Simulation summary

| formula | case | method | ⁶⁹Ga quadrupolar coupling constant C$_Q$ [MHz] | Voronoi atomic spin population ρ [electrons] |
|---|---|---|---|---|
| GaN (gallium(III) nitride) | Co$_{Ga}$ defect, charge -1, spin 3/2, about C3v symmetry, nucleus: Ga with 4 N at 1.94 to 1.95 Å, 5.17 Å from the atom with the most spin | PBEsol on HSE06 geometries | -1.94 | 0.001 |